- SnSi2O6 in C2: rigid-ion Morse (force field) cell volume per atom 14.8 Å^3/atom
- NbP in P-6m2: DFT (PBE) formation energy -1.03 eV/atom
- In3PAsSb in P3m1: DFT (LDA) frequency of the lowest Γ-point optical mode (negative values denote imaginary frequencies) 32.82 cm^-1
- NaCl-type SmO: DFT (PBEsol) DOS within ~0.2 eV of EF 3.555 states/eV per atom, mean Fermi velocity ⟨vF⟩ 0.626 10⁵ m/s, spin polarization near the Fermi level 95.41 %, G_VRH 75.37 GPa, aggregate Young's modulus Y (VRH) 187.8 GPa, elastic constant C11 266.4 GPa
- ordered GaP0.5Sb0.5 in R3m: PET-OMAD-S (machine-learned potential) cell volume per atom 24.1 Å^3/atom
- ordered GaP0.75As0.25 in Amm2, external pressure of 1.5 GPa: PBE0@PBE computed band gap Eg 2.74 eV; vs measured: GaP0.75As0.25 (alloy, F-43m): band gap 2.12 eV (300 K, indirect, single-crystal epitaxial film, optical measurement)
- Ag5NiSn2 in Pmm2: SevenNet-l3i5 (machine-learned potential) K0 93 GPa
- rock-salt PbTe in Fm-3m, -2% uniaxial strain along [001]: HSE06@PBE computed band gap Eg 1.08 eV; vs measured: unstrained PbTe (Fm-3m): band gap 0.32 eV (298 K)
- AgCuSn in I4/mmm, uniaxial [110] strain of +1%: PET-MAD-S 1.6 (machine-learned potential) cell volume per atom 18.5 Å^3/atom
- BaZrO3 in I4/mcm, uniaxial [001] strain of -1.5%: DFT (PBEsol) electron band mass 0.49 m0
- Hf2TiS6, ultrathin sheet, in-plane εxx = εyy = +1.5%: TPSS electron affinity 5.55 eV
- CuAu-ordered GaP0.5As0.5 in P-4m2, biaxial ε∥ = -2%, (001) plane: DFT (PBEsol) (remark: without LO-TO splitting) ω_max(Γ) 354 cm^-1